Calculated properties

At the r²SCAN level, an In atom (neighbours O at 2.08, 2.12, 2.15, 2.22 and 2.23 Å; nearest metal Ga at 3.13 Å; 4.61 Å from the defect) at an O vacancy (charge +1; the missing O was bonded to 1 Ga and 2 Zn; nearest metals Ga at 1.7 Å, Zn at 2.0 Å, Zn at 2.1 Å, Zn at 3.0 Å and Ga at 3.5 Å) in amorphous In-Ga-Zn oxide (In:Ga:Zn = 2:1:3) (remark: not checked against measurements; a learned potential made the glass; this method's Ga and In couplings were 30 to 70% too small in two measured radicals; the isotropic part lacks core polarization; this form is never the stable one in HSE06) shows an isotropic ¹¹⁵In hyperfine coupling of 79.5 MHz, a principal ¹¹⁵In hyperfine value (smallest in size) of 77.1 MHz, a principal ¹¹⁵In hyperfine value (middle in size) of 77.6 MHz and a principal ¹¹⁵In hyperfine value (largest in size) of 83.9 MHz.
At the r²SCAN level, an In atom (neighbours O at 2.11, 2.14, 2.15, 2.15, 2.18 and 2.34 Å; nearest metal Ga at 3.07 Å; 4.5 Å from the defect) at interstitial H (charge 0; as H on metal; nearest metals Zn at 1.7 Å, In at 2.1 Å, In at 2.7 Å, In at 3.1 Å and Ga at 3.3 Å) in glassy InGaZnO4 (remark: a learned potential made the glass; the structure isn't a minimum in HSE06; this method's Ga and In couplings were 30 to 70% too small in two measured radicals; the isotropic part lacks core polarization; this form is never the stable one in HSE06) shows an isotropic ¹¹⁵In hyperfine coupling of -48.8 MHz, a principal ¹¹⁵In hyperfine value (smallest in size) of -38.8 MHz, a principal ¹¹⁵In hyperfine value (middle in size) of -53.7 MHz and a principal ¹¹⁵In hyperfine value (largest in size) of -53.9 MHz.
According to r²SCAN, an In atom (neighbours O at 2.13, 2.14, 2.16, 2.19, 2.25 and 2.39 Å; nearest metal In at 2.98 Å; 5.56 Å from the defect) at an O vacancy holding one H (charge 0; as H on metal; the missing O was bonded to 1 In and 2 Zn; nearest metals Zn at 1.8 Å, Zn at 2.2 Å, Zn at 2.8 Å, In at 3.0 Å and Zn at 3.3 Å) in amorphous In-Ga-Zn oxide (In:Ga:Zn = 1:1:2) (remark: not checked against measurements; a learned potential made the glass; it may ionize in a larger cell; this method's Ga and In couplings were 30 to 70% too small in two measured radicals; the isotropic part lacks core polarization; this form is never the stable one in HSE06) has an isotropic ¹¹⁵In hyperfine coupling of 207 MHz, a principal ¹¹⁵In hyperfine value (smallest in size) of 204 MHz, a principal ¹¹⁵In hyperfine value (middle in size) of 204 MHz and a principal ¹¹⁵In hyperfine value (largest in size) of 213 MHz.
According to r²SCAN, an In atom (neighbours O at 2.07, 2.07, 2.09 and 2.17 Å; nearest metal Zn at 3.00 Å; 1.93 Å from the defect) at an O vacancy (charge +1; the missing O was bonded to 4 In; nearest metals In at 1.9 Å, In at 2.1 Å, In at 2.1 Å, In at 2.5 Å and Zn at 3.2 Å) in non-crystalline In–Ga–Zn oxide with [In]:[Ga]:[Zn] = 5:1:3 (remark: not checked against measurements; a learned potential made the glass; the structure isn't a minimum in HSE06; it may ionize in a larger cell; this method's Ga and In couplings were 30 to 70% too small in two measured radicals; the isotropic part lacks core polarization; this form is never the stable one in HSE06) has an isotropic ¹¹⁵In hyperfine coupling of 796 MHz, a principal ¹¹⁵In hyperfine value (smallest in size) of 766 MHz, a principal ¹¹⁵In hyperfine value (middle in size) of 768 MHz and a principal ¹¹⁵In hyperfine value (largest in size) of 855 MHz.